Computed values

We ran BEEF-vdW + harmonic transition-state theory on rescaled rev-vdW-DF2 geometries and vibrations on P diffusion away from the bulk at the Si-terminated TaSi2(10-12) surface (absorbed P (up to 2.15 Å deep) to adsorbed, each in its lowest-energy site, 1.0 atoms/nm²) (remark: not checked against measurements; a host atom moved far off its site; metastable, as a structure with a displaced host atom lies over 1 eV lower; rough, as the saddle is mainly a motion of other atoms) and found that its decadic logarithm of the 200 °C rate coefficient in s⁻¹ is 9.9, its decadic logarithm of the 300 °C rate coefficient in s⁻¹ is 10.4 and its decadic logarithm of the 400 °C rate coefficient in s⁻¹ is 10.8.
When a Zn atom (bonded to 4 O; 2.82 Å from the defect) at interstitial H (charge -1; as H on metal; nearest metals Zn at 1.6 Å, Zn at 1.7 Å, Zn at 2.8 Å, Zn at 2.8 Å and Ga at 2.9 Å) in amorphous mixed oxide of indium, gallium and zinc in the atomic proportions 1:3:6 is calculated with HSE06 on r2SCAN geometries (remark: such values missed their lab check; a learned potential made the glass; usually not the lowest form at this charge; includes a lasting rearrangement of the glass), the ⁶⁷Zn NMR quadrupolar coupling parameter C_Q is 26.0 MHz.
We ran rev-vdW-DF2 on r2SCAN+rVV10 geometries on one N2 molecule in amorphous HfAl2O5 (at one cell's lowest site, centred 2.13 Å from the nearest atom of the undisturbed glass, closest contact N to Al 2.20 Å) (remark: not checked against measurements; a learned potential made the glass; bonds of the glass change; for the intact gas, which may also react with the glass) and found that its energy of solution from the gas phase (negative if energetically favourable) is 1.95 eV.
We ran harmonic transition-state theory on rev-vdW-DF2 on CH3CH2I(ads) → CH2CH2I(ads) + H(ads) on Rh(111) with 1.3 nm⁻² of preadsorbed hexafluoroacetylacetonate (1.57 nm² cell, hfac: hexafluoroacetylacetonate) (remark: this method missed its lab check on clean surfaces' barriers; an adsorbed state may be short-lived; further bonds break past the saddle) and found that its log10 of the site-normalized backward rate constant in s⁻¹ at unit coverages, 300 °C is 8.5.
When iron diffusion by exchange with a vacancy in Os (osmium) in #194 (on the Os sublattice, in a pair with one Os vacancy) is calculated with PBEsol on r2SCAN geometries, the μ(Fe) at the transition state is 0.92 μ_B.
When the recoil ejection of Hf from the surface of hydroxylated monoclinic HfO2 (001) surface with a bridging-OH density of 7.6 nm⁻² (individual trajectory of hafnium recoiling perpendicularly outward from 1.70 Å below the slab's highest atom, initial kinetic energy 12.63 eV, 6 Hf–O bonds to the surface, 0 K, 1.06 nm² cell) is calculated with r2SCAN molecular dynamics (remark: may be off, as the trajectory didn't conserve energy well), the angle of departure from the surface normal as the recoiling HfO(OH)2 comes clear is 17 deg, the lateral center-of-mass kinetic energy of HfO(OH)2 upon detachment from the surface is 0.05 eV, the kinetic energy of HfO(OH)2 in its center-of-mass frame as it clears the surface is 0.49 eV, the kinetic energy Ek of the slab as the HfO(OH)2 comes free of the surface is 2.06 eV and the Δr_max of the slab atoms as the ejected HfO(OH)2 comes clear is 2.43 Å.
We ran r2SCAN+rVV10 on the band of the symmetric C-H stretch of CH3 bonded to three Mo (one mode per cell) at the reacting site after the step NMe2* → NMe* + CH3* (earlier: NMe2 is adsorbed alone) on Mo(110) (clean) (1.1 nm² per periodic cell) (remark: such values missed their lab check in r2SCAN+rVV10; the product may have lower forms) and found that its harmonic frequency is 2736 cm^-1, its anharmonic frequency (Morse estimate) is 2582 cm^-1 and its harmonic wavenumber ν̃ of the deuterated analogue (D instead of H) is 1970 cm^-1.
When Co(CO)2(NO)(a) → Co(CO)2(a) + NO(a), CoAl(110), Al/Co termination is calculated with harmonic transition-state theory on RPBE//rev-vdW-DF2 (remark: a ligand is bound by another atom than usual), the log10 of the site-normalized backward rate constant in s⁻¹ at unit coverages, 300 °C is 4.9.
When O_i near the a-HfO2/a-InGaZn4O7 interface (1.6 Å deep into amorphous HfO2 (interface 2), Q = +2 bonded to 1 O, Q = -2 bonded to 1 Hf + 1 In + 2 Zn) is calculated with HSE06 (remark: one site in one model; its depth differs with its charge; this method missed its lab check), the spacing of the (q/q−1) and (q+1/q) charge transition levels, U_eff = ε(q/q−1) − ε(q+1/q), at q = +1 is 1.00 eV.
We ran HISS on Sr on Zr's site in monoclinic ZrO2 in P21/c (net spin 0 μB at charge 0 and 1 μB at charge -1, in a metastable form at charge -1) (remark: one charge is never the lowest (negative U)) and found that its mass-weighted displacement ΔQ between charge states 0 and -1 is 7.30 amu^½ Å and its largest atom displacement on changing charge state, 0/-1 is 1.41 Å.
When an O atom (of a hydroxyl; neighbours Ga at 1.96 Å (which has 5 O), In at 2.23 Å (6 O); H at 0.971 Å; 0.97 Å from the defect) at interstitial H (charge +1; as a hydroxyl; nearest metals Ga at 2.5 Å, Ga at 2.7 Å, Ga at 2.7 Å, In at 2.7 Å and Ga at 3.3 Å) in a-InGaO (In:Ga = 1:2) (broadening width 1 eV, energies corrected to reproduce the experimental peak in ZnO) is calculated with r2SCAN with a full core hole (remark: such values missed their lab check; a learned potential made the glass), the X-ray absorption onset E_onset at the O K edge (0.25 Mb criterion) is 533.69 eV, the centroid energy of the O K-edge absorption spectrum between 528 and 548 eV is 539.41 eV, the O K-edge XAS peak position (1st of 2 peaks) is 535.5 eV and the hν at the 2nd of 2 O K-edge absorption maxima is 538.8 eV.
When the Zr_Ge defect in ordered GeSe0.25S0.75 in #2 (ordered alloy, Wyckoff 2i, site coordination 2 S + 1 Se, d_avg = 2.48 Å) is calculated with r2SCAN+rVV10 with HSE06 band edges (remark: a further charge may be stable), the highest stable charge state is 2 e and the lowest stable charge state is 0.00 e.
When an O atom (bonded to 3 In; 3.33 Å from the defect) at interstitial H (charge +1; as a hydroxyl; nearest metals Ga at 2.5 Å, In at 2.6 Å, In at 2.9 Å, In at 3.0 Å and In at 3.1 Å) in a-InGaO (In:Ga = 3:1) is calculated with r²SCAN (remark: not checked against measurements; a learned potential made the glass; without the cell's charged background, about 0.2 eV higher per unit of positive charge; with the core hole its sign may differ), the O 1s XPS binding energy shift (initial-state approximation) referenced to the mean of all O sites in the defect-free film is -0.13 eV and the initial-state contribution to the O 1s binding energy shift, referenced to the same atom with no defect present is 0.16 eV.
We ran transition-state theory on PBEsol with r2SCAN+rVV10's prefactor on a single Ag adatom at a B step (with a triangular microfacet) of Mg(0001) (remark: the same calculation in r2SCAN+rVV10 missed its lab check on barriers; the adatom is metastable, as it's lower once it enters or rearranges the surface; the prefactor is assumed, and may be tenfold off; only a scale, as the barrier is under 3 kT) and found that its Γex per path for step descent at 25 °C is 1.1e+12 s⁻¹, its Γex per path for step descent at 100 °C is 1.1e+12 s⁻¹, its Γex per path for step descent at 250 °C is 1.2e+12 s⁻¹ and its Γex per path for step descent at 400 °C is 1.2e+12 s⁻¹.
When Al on C's site at the 30° Shockley partial in C in Fd-3m (Burgers vector 1/6⟨112⟩, line along ⟨110⟩, glide plane (111), core structure: glide set, with its core atoms paired along the line, one defect per 10.1 Å of line) is calculated with dielectric-dependent r2SCAN hybrid on r2SCAN geometries (remark: the same calculation in r2SCAN missed its lab check in Si), the binding energy to the dislocation in charge state -1 (positive = attractive) is 2.41 eV.
When the transition state of the gas-phase silylation Ru(CH2CHCH2)2(cod) + SiH4 → Ru(CH2CHCH2)(SiH3)(cod) + CH3CHCH2 (singlet path; cod: 1,5-cyclooctadiene) is calculated with ωB97X-D3(BJ), the bond-forming H···C distance is 1.65 Å and the H–C Mayer bond order (forming bond) is 0.21.
When the etch step (*NH)Si(CH3)3 + HCl(g) → *NH2 + SiCl(CH3)3(g) (HCl breaking the last Si-N back bond) on OH-terminated SiO2(101) (α-cristobalite, single silanols, 4.9 OH nm⁻²) (A_cell = 1.63 nm²) is calculated with RPBE//r2SCAN+rVV10 (remark: not checked against measurements), the overall reaction energy (isolated reactants to isolated products) is -0.70 eV, the reaction energy from separated reactants to adsorbed products is -0.58 eV and the desorption energy E_des of the volatile product is -0.12 eV.
When the Ta_Hf–Al_Zr pair in ordered Hf0.5Zr0.5O2 in #7 (polar orthorhombic phase, Hf and Zr in alternate (001) planes, charge -2, atom: Al with 6 O at 1.90 to 2.03 Å, part of the defect) is calculated with PBEsol ΔSCF on r2SCAN geometries (remark: such values missed their lab check, which had only other elements), the Al 2p core-level binding energy shift relative to substitutional Al on the Hf site in charge state -1 is -0.22 eV.
When the ligand transfer F* + SiCl4 → Cl* + SiFCl3, which hands Cl to a top Ga atom (originally bonded to 5 F) on amorphous GaF3 (a-GaF3) (1.39 nm² slab cell) is calculated with r2SCAN+rVV10 (remark: one site of one small amorphous model), the atomic charge of the reacting F atom at the transition state from Bader analysis is -0.77 e, the atomic charge of the reacting Ga atom at the transition state from Bader analysis is 2.15 e, the atomic charge of the reacting Si atom at the transition state from Bader analysis is 3.02 e and the atomic charge of the reacting Cl atom at the transition state from Bader analysis is -0.65 e.
When the fragmentation of cyclo[CH(SiH2)CHCHCHCH] into Cp and SiH2 (all species adsorbed) on the (210) plane of HfSi (Si termination, axes ordered b < c < a) is calculated with optB88-vdW//rev-vdW-DF2 (remark: the same calculation in rev-vdW-DF2 missed its lab check), the Ea from the adsorbed reactant is 0.25 eV.
When gaseous LaCl2(NEtMe) (name: dichloro(ethylmethylamido)lanthanum) is calculated with binary-encounter-Bethe (BEB) theory on G0W0 levels//ωB97X-D3(BJ) (remark: not checked against measurements), the k_ion (Maxwellian electrons, kBT = 2 eV) is 7.9e-16 m³/s, the k_ion (Maxwellian electrons, kBT = 3 eV) is 6.1e-15 m³/s, the k_ion (Maxwellian electrons, kBT = 5 eV) is 3.7e-14 m³/s and the k_ion (Maxwellian electrons, kBT = 10 eV) is 1.8e-13 m³/s.
When subsurface interstitial O under the Ru(10-10) surface (the most weakly bound atom of an adsorbed layer of 4.3 O atoms/nm² (3 per cell), with the others left on the surface, most stable site 2.15 to 4.3 Å deep) is calculated with rev-vdW-DF2, the maximum displacement of a substrate atom due to all O atoms in the supercell is 0.35 Å and the energy cost of the host-lattice distortion caused by all O atoms in the cell together is 2.21 eV.
When the Mg_Si–C_Si pair in 4H-silicon carbide in #186 (4H polytype, charge +1, spin 3/2, on the hexagonal site of Si and the quasi-cubic site of Si, about Cs symmetry, nucleus: Mg with 4 C at 2.13 to 2.24 Å, part of the defect, 3.02 Å from the atom with the most spin) is calculated with PBEsol on HSE06 geometries (remark: the isotropic part lacks core polarization), the A_iso(²⁵Mg) is 2.50 MHz and the anisotropic ²⁵Mg hyperfine coupling constant b (A∥ = a + 2b) is 0.66 MHz.
When gaseous Ti(OMe)4(SMe2) (name: (dimethyl sulfide)tetramethoxotitanium) is calculated with G0W0@ωB97X-D3(BJ)//ωB97X-D3(BJ) (remark: not checked against measurements), the negative of the energy of occupied level 1 relative to vacuum, counted from the highest, degenerate levels grouped is 8.9 eV, the negative of the energy of occupied level 2 relative to vacuum, counted from the highest, degenerate levels grouped is 9.7 eV, the negative of the energy of occupied level 3 relative to vacuum, counted from the highest, degenerate levels grouped is 10.1 eV, the negative of the energy of occupied level 4 relative to vacuum, counted from the highest, degenerate levels grouped is 10.4 eV, the negative of the energy of occupied level 5 relative to vacuum, counted from the highest, degenerate levels grouped is 10.7 eV and the negative of the energy of occupied level 6 relative to vacuum, counted from the highest, degenerate levels grouped is 10.9 eV.